five-coordinate site of α-AlF3(01-12), reaction Al* + F* + Htfac(g) → Al(tfac)* + HF(g) (tfac = trifluoroacetylacetonate) at a top Al atom (originally bonded to 5 F), surface unit cell of 1.92 nm² by ωB97M-V//r2SCAN+rVV10 (remark: not checked against measurements) -> reaction energy ΔE for taking up the ligand -1.49 eV
fluorinated monoclinic HfO2(-111), with 18.3 F per nm², reaction Hf(C2H5)3* + F* + C2H6(g) → Hf(C2H5)4* + HF(g) at a top Hf atom (originally bonded to 6 F; already out on the surface, 6.3 Å from its lattice site), in a rebuilt form of the surface, 1.31 nm² cell by r2SCAN+rVV10 (remark: not checked against measurements; includes a rearrangement of the surface; the surface has many rebuilt forms, and lower ones may exist; the surface is metastable, as it has a lower form) -> reaction energy ΔE for taking up the ligand 3.25 eV
bare α-Al2O3(0001), reaction AlCl3* + CH3CN(g) → AlCl3(CH3CN)* at a top Al atom (originally bonded to 3 O), 1.37 nm² cell by ωB97M-V//r2SCAN+rVV10 (remark: not checked against measurements; a state may be metastable) -> reaction energy ΔE for taking up the ligand 1.48 eV